DFT results

Calculations on In impurity at the bcc-Mo Σ19(116)[1-10] STGB (most stable site, one solute atom per 0.61 nm²) with r²SCAN yield a closest In-Mo separation at the solute atom of 2.76 Å, a Q_Bader(In solute) of 0.09 e and a volume of the Voronoi polyhedron around the In solute of 20.8 Å3.